Simulation summary

HfZrO4 in Pc, W on Hf's site next to a vacancy of Zr, polar orthorhombic phase, Hf and Zr in alternate (001) planes, charge -3, spin 1/2, about C1 symmetry, nucleus: W with 7 O at 1.77 to 2.50 Å, part of the defect and with the most spin by DFT-HSE06 (remark: transition-metal guests' couplings missed their lab check; much of the isotropic part may be the PAW potential's error; the PAW potential made test molecules' isotropic parts too large; the orbital term is left out, and may be large; the isotropic part lacks core polarization; in a test radical the isotropic part was over 25% off the all-electron value) -> ¹⁸³W A-tensor principal component with the smallest absolute value -122 MHz, intermediate-magnitude principal value of A(¹⁸³W) -137 MHz, ¹⁸³W hyperfine coupling A_zz (principal component with the largest absolute value) -229 MHz